Computed values

r2SCAN meta-GGA gives Mg8Zn (I4/mmm, no. 139) a 11 component of the elastic stiffness tensor in Voigt notation of 72.9 GPa, a 12 component of the elastic stiffness tensor in Voigt notation of 15.1 GPa, a 13 component of the elastic stiffness tensor in Voigt notation of 37.8 GPa, a 33 component of the elastic stiffness tensor in Voigt notation of 49.7 GPa, a 44 component of the elastic stiffness tensor in Voigt notation of 28.7 GPa and a 66 component of the elastic stiffness tensor in Voigt notation of 3.8 GPa.

r2SCAN+rVV10 predicts that C18H10N4O4Zn (P-1) has a 45 component of the elastic stiffness tensor in Voigt notation of -5.1 GPa, a 46 component of the elastic stiffness tensor in Voigt notation of -1.3 GPa and a 56 component of the elastic stiffness tensor in Voigt notation of 0.0 GPa.